Task: estimate the r²SCAN+rVV10 with HSE06 band edges result for P63/mmc InSe(0001) on F-43m AlP(111)A.
Answer: valence band discontinuity ΔEv (positive if higher in InSe) -0.749 eV and conduction band discontinuity ΔEc (positive if higher in InSe) -1.89 eV

Task: estimate the r²SCAN+rVV10 with HSE06 band edges result for the cubic CaO(100)/cubic InAs(110) interface.
Answer: valence band discontinuity ΔEv (positive if higher in CaO) -1.94 eV and conduction band discontinuity ΔEc (positive if higher in CaO) 3.08 eV

Task: estimate the r²SCAN+rVV10 with HSE06 band edges result for Pnnm RuSb2(010) on Imma SiB3(100).
Answer: valence band discontinuity ΔEv (positive if higher in RuSb₂) 0.526 eV and conduction band discontinuity ΔEc (positive if higher in RuSb₂) -1.14 eV

Task: estimate the r²SCAN+rVV10 with HSE06 band edges result for the rhombohedral RbSmO₂(10-14)/cubic Si(110) interface (remark: 4f levels left out).
Answer: valence band discontinuity ΔEv (positive if higher in RbSmO₂) -2.54 eV and conduction band discontinuity ΔEc (positive if higher in RbSmO₂) 1.23 eV

Task: estimate the r²SCAN+rVV10 with HSE06 band edges result for the rhombohedral CuRhO₂(10-14)/cubic BaS(100) interface.
Answer: valence band discontinuity ΔEv (positive if higher in CuRhO₂) 0.396 eV and conduction band discontinuity ΔEc (positive if higher in CuRhO₂) -0.378 eV

Q: What does r²SCAN+rVV10 with HSE06 band edges give for the thortveitite-type In₂Si₂O₇(010)/cubic BaSe(100) interface?
A: The valence band discontinuity ΔEv (positive if higher in In₂Si₂O₇) is -2.41 eV and the conduction band discontinuity ΔEc (positive if higher in In₂Si₂O₇) is -0.299 eV.

Task: estimate the r²SCAN+rVV10 with HSE06 band edges result for the zinc-blende ZnTe(110)/cubic Cu₃NbS₄(110) interface.
Answer: valence band discontinuity ΔEv (positive if higher in ZnTe) 0.521 eV and conduction band discontinuity ΔEc (positive if higher in ZnTe) -0.0234 eV

Q: What does r²SCAN+rVV10 with HSE06 band edges give for the cubic Na₂S(111)/rhombohedral Al₂O₃(0001) interface?
A: The valence band discontinuity ΔEv (positive if higher in Na₂S) is 0.157 eV and the conduction band discontinuity ΔEc (positive if higher in Na₂S) is -4.45 eV.

Q: What does r²SCAN+rVV10 with HSE06 band edges give for the orthorhombic SrN₆(001)/orthorhombic Mg₂SiO₄(101) interface?
A: The valence band discontinuity ΔEv (positive if higher in SrN₆) is 0.237 eV and the conduction band discontinuity ΔEc (positive if higher in SrN₆) is -1.63 eV.

Q: What does r²SCAN+rVV10 with HSE06 band edges give for the cubic BaS(100)/α-CdP₂(010) interface?
A: The valence band discontinuity ΔEv (positive if higher in BaS) is -1.53 eV and the conduction band discontinuity ΔEc (positive if higher in BaS) is -0.582 eV.

Task: estimate the r²SCAN+rVV10 with HSE06 band edges result for P63/mmc InSe(0001) on P63/mmc MoS2(0001).
Answer: valence band discontinuity ΔEv (positive if higher in InSe) 0.0194 eV and conduction band discontinuity ΔEc (positive if higher in InSe) -0.305 eV

Task: estimate the r²SCAN+rVV10 with HSE06 band edges result for the trigonal BaSb₂O₆(11-20)/orthorhombic LaGaO₃(110) interface.
Answer: valence band discontinuity ΔEv (positive if higher in BaSb₂O₆) -0.888 eV and conduction band discontinuity ΔEc (positive if higher in BaSb₂O₆) -1.53 eV

Q: What does r²SCAN+rVV10 with HSE06 band edges give for the rhombohedral SrCN₂(01-12)/cubic Si(100) interface, coincidence cell 4?
A: The valence band discontinuity ΔEv (positive if higher in SrCN₂) is -2.63 eV and the conduction band discontinuity ΔEc (positive if higher in SrCN₂) is 0.659 eV.

Q: What does r²SCAN+rVV10 with HSE06 band edges give for the cubic CdS(110)/rock-salt KH(100) interface?
A: The valence band discontinuity ΔEv (positive if higher in CdS) is 1.35 eV and the conduction band discontinuity ΔEc (positive if higher in CdS) is -1.05 eV.

Q: What does r²SCAN+rVV10 with HSE06 band edges give for the SiO₂(001) [P4₁2₁2]/cubic Ge(111) interface, coincidence cell 2?
A: The valence band discontinuity ΔEv (positive if higher in SiO₂) is -3.70 eV and the conduction band discontinuity ΔEc (positive if higher in SiO₂) is 3.18 eV.

Task: estimate the r²SCAN+rVV10 with HSE06 band edges result for the orthorhombic Zn₂SnO₄(100) [spinel (110)]/cubic Ar(110) interface.
Answer: valence band discontinuity ΔEv (positive if higher in Zn₂SnO₄) 4.11 eV and conduction band discontinuity ΔEc (positive if higher in Zn₂SnO₄) -3.49 eV

Task: estimate the r²SCAN+rVV10 with HSE06 band edges result for the rhombohedral CdCN₂(01-12)/paraelectric BaAl₂O₄(10-10) interface, coincidence cell 2.
Answer: valence band discontinuity ΔEv (positive if higher in CdCN₂) 1.92 eV and conduction band discontinuity ΔEc (positive if higher in CdCN₂) -0.115 eV

Q: What does r²SCAN+rVV10 with HSE06 band edges give for the rock-salt NiO(100)/tetragonal PrOBr(001) interface (remark: 4f levels left out)?
A: The valence band discontinuity ΔEv (positive if higher in NiO) is 2.08 eV and the conduction band discontinuity ΔEc (positive if higher in NiO) is 1.33 eV.

Q: What does r²SCAN+rVV10 with HSE06 band edges give for the rhombohedral Ga₃PO₇(11-20)/rock-salt KI(100) interface?
A: The valence band discontinuity ΔEv (positive if higher in Ga₃PO₇) is -0.922 eV and the conduction band discontinuity ΔEc (positive if higher in Ga₃PO₇) is -0.167 eV.

Task: estimate the r²SCAN+rVV10 with HSE06 band edges result for the monoclinic InTaO₄(110)/SiC(110) [F-43m] interface.
Answer: valence band discontinuity ΔEv (positive if higher in InTaO₄) -2.25 eV and conduction band discontinuity ΔEc (positive if higher in InTaO₄) 0.889 eV

Task: estimate the r²SCAN+rVV10 with HSE06 band edges result for R-3m RbTbS2(10-14) on P-3m1 CaMg2As2(10-11) (remark: 4f levels left out).
Answer: valence band discontinuity ΔEv (positive if higher in RbTbS₂) -1.56 eV and conduction band discontinuity ΔEc (positive if higher in RbTbS₂) -0.279 eV

Q: What does r²SCAN+rVV10 with HSE06 band edges give for P213 FeSi(110) on P21/m HfS3(001)?
A: The valence band discontinuity ΔEv (positive if higher in FeSi) is 0.982 eV and the conduction band discontinuity ΔEc (positive if higher in FeSi) is 0.499 eV.

Q: What does r²SCAN+rVV10 with HSE06 band edges give for the antifluorite Na₂O(111)/orthorhombic MgTi₂O₅(001) interface?
A: The valence band discontinuity ΔEv (positive if higher in Na₂O) is 0.178 eV and the conduction band discontinuity ΔEc (positive if higher in Na₂O) is -0.680 eV.

Q: What does r²SCAN+rVV10 with HSE06 band edges give for the tetragonal CdSnP₂(110)/tetragonal BaTiO₃(110) interface?
A: The valence band discontinuity ΔEv (positive if higher in CdSnP₂) is 2.98 eV and the conduction band discontinuity ΔEc (positive if higher in CdSnP₂) is 0.894 eV.

Q: What does r²SCAN+rVV10 with HSE06 band edges give for the cubic FeSi(110)/cubic AlP(110) interface?
A: The valence band discontinuity ΔEv (positive if higher in FeSi) is 1.19 eV and the conduction band discontinuity ΔEc (positive if higher in FeSi) is 0.381 eV.

Q: What does r²SCAN+rVV10 with HSE06 band edges give for the InSe(0001) [P6₃/mmc]/hexagonal CdS(10-10) interface?
A: The valence band discontinuity ΔEv (positive if higher in InSe) is 0.359 eV and the conduction band discontinuity ΔEc (positive if higher in InSe) is -0.711 eV.

Q: What does r²SCAN+rVV10 with HSE06 band edges give for the CaFe2O4-type SrY₂O₄(001)/rock-salt CdO(100) interface?
A: The valence band discontinuity ΔEv (positive if higher in SrY₂O₄) is -0.366 eV and the conduction band discontinuity ΔEc (positive if higher in SrY₂O₄) is 4.06 eV.

Task: estimate the r²SCAN+rVV10 with HSE06 band edges result for the hexagonal CaIn₂P₂(0001)/cubic SrF₂(111) interface.
Answer: valence band discontinuity ΔEv (positive if higher in CaIn₂P₂) 5.29 eV and conduction band discontinuity ΔEc (positive if higher in CaIn₂P₂) -2.64 eV

Task: estimate the r²SCAN+rVV10 with HSE06 band edges result for the orthorhombic YF₃(010)/cubic Li₂AgSb(100) interface, coincidence cell 2.
Answer: valence band discontinuity ΔEv (positive if higher in YF₃) -8.21 eV and conduction band discontinuity ΔEc (positive if higher in YF₃) 1.44 eV

Q: What does r²SCAN+rVV10 with HSE06 band edges give for the X₁-La₂SiO₅(010)/tetragonal SnO₂(100) interface, coincidence cell 3?
A: The valence band discontinuity ΔEv (positive if higher in La₂SiO₅) is 0.607 eV and the conduction band discontinuity ΔEc (positive if higher in La₂SiO₅) is 4.00 eV.

Task: estimate the r²SCAN+rVV10 with HSE06 band edges result for the cubic AlAs(110)/rhombohedral CaSnF₆(01-12) interface, coincidence cell 2.
Answer: valence band discontinuity ΔEv (positive if higher in AlAs) 6.32 eV and conduction band discontinuity ΔEc (positive if higher in AlAs) 0.326 eV

Q: What does r²SCAN+rVV10 with HSE06 band edges give for the cubic RbCaF₃(110)/cubic Si(110) interface?
A: The valence band discontinuity ΔEv (positive if higher in RbCaF₃) is -5.79 eV and the conduction band discontinuity ΔEc (positive if higher in RbCaF₃) is 1.81 eV.